r2SCAN+rVV10 run on (NH4)2Zn(H2P2O7)2·2H2O [P-1] finished: stiffness coefficient c24 = 2.1 GPa, stiffness coefficient c25 = 7.1 GPa, stiffness coefficient c26 = 1.7 GPa, stiffness coefficient c34 = 4.5 GPa, stiffness coefficient c35 = 9.1 GPa, stiffness coefficient c36 = 2.9 GPa
r2SCAN+rVV10 run on Na5AuSe12 [P21] finished: per-atom electron population of the occupied Au(5d) states = 9.4, Au 5d-band center vs. VBM (occupied states) = -4.53 eV, per-atom electron population of the occupied Se(4p) states = 4.4, Se 4p-band center vs. VBM (occupied states) = -2.71 eV
r2SCAN run on TiTaC2 [R-3m] finished: Ti 3d PDOS at EF (states/eV/Ti atom) = 0.44, Ta 5d PDOS at EF (states/eV/Ta atom) = 0.37, C 2p PDOS at EF (states/eV/C atom) = 0.14
r2SCAN run on Sr5P9 [Fdd2] finished: enthalpy of formation = -0.97 eV atom⁻¹
r2SCAN+U+rVV10 run on K2AgVCl6 [I4/m] finished: electron effective mass m* = 24.00 m₀
r2SCAN run on Co3InSnS2 [R-3m] finished: solar absorptance αs (opaque) = 53 %, daylight transmittance of a 10 nm film = 33 %, energy width ΔE of the hyperbolic window = 0.00 eV, interband ε2 averaged over 800–2500 nm = 27
r2SCAN+rVV10 run on Rb4MgBr6 [R-3c] finished: bulk/shear modulus ratio = 1.70, P-wave velocity VP = 2.89 km s⁻¹, transverse acoustic velocity = 1.66 km s⁻¹, Debye sound velocity vD = 1.84 km s⁻¹, Debye temperature = 168 K, κ_min = 0.32 W m-1 K-1
r2SCAN run on MgNbCo2 [P4/mmm] finished: mean atoms-in-molecules (AIM) charge on Mg = 1.55 e, mean atoms-in-molecules (AIM) charge on Nb = 0.91 e, mean atoms-in-molecules (AIM) charge on Co = -1.23 e
r2SCAN run on C36 Laves phase ScFe2 finished: Sc 3d PDOS at EF (states/eV/Sc atom) = 0.48, Fe 3d PDOS at EF (states/eV/Fe atom) = 0.48
r2SCAN run on Sc5NiAu4 [P4/mmm] finished: ρλ along the worst axis = 15.2 ×10⁻¹⁶ Ω m²
r2SCAN+U run on BaMnAsO6 [P312] finished: nearest-neighbour bond length d(As–O) = 1.83 Å, nearest-neighbour bond length d(Mn–O) = 1.88 Å, nearest-neighbour bond length d(Ba–O) = 2.68 Å
r2SCAN+rVV10 run on C10H12Br10S8 [P-1] finished: density of states effective mass for electrons = 6.5 m₀, effective density of states in the conduction band at 300 K = 4.2e+20 per cm³, energy offset of the second conduction band from the first = 0.21 eV, mh* = 2.1 m₀, valence band DOS mass = 2.1 m₀, effective DOS Nv (T = 300 K) = 7.8e+19 per cm³
r2SCAN run on BaIrSnGe [P4/nmm] finished: nearest-neighbour bond length d(Ir–Ge) = 2.46 Å, NN Sn–Sn separation = 2.98 Å, nearest-neighbour bond length d(Ba–Ge) = 3.42 Å
r2SCAN+rVV10 run on CsAcSeS [R3m] finished: enthalpy of formation = -2.12 eV atom⁻¹
r2SCAN run on CaRhF6 [C2/m] finished: average spin moment per Rh atom including induced moments = 1 Bohr magnetons
r2SCAN+rVV10 shifted to the HSE06 gap run on BaPbSiS4 [P21/m] finished: refractive index along the b axis at 589 nm = 2.53, refractive index at 46° from [001] at a wavelength of 589 nm = 2.59, refractive index at 589 nm in a direction 27° from the a axis = 2.61